Computed values

We ran RPBE on rescaled rev-vdW-DF2 geometries on outward N diffusion at PtSi(011) (Si-terminated) (axes b < a < c, 1.3 N atoms/nm², from its most stable site up to 2.37 Å deep to that on the surface) (remark: not checked against measurements; a whole plane shifted sideways, so it may depend on the slab's size; the saddle leads to a state with a displaced host atom; not the effective barrier, as the route passes a lower minimum that would trap the atom) and found that its energy of the saddle point relative to the starting site, without zero-point energy is 1.35 eV.
We ran optB88-vdW//rev-vdW-DF2 on HfH(NH2)(a) → Hf(NH2)(a) + H(a) on HfN(100)-Hf/N (remark: the same calculation in rev-vdW-DF2 missed its lab check) and found that its reaction barrier measured from the adsorbed reactant is 1.27 eV.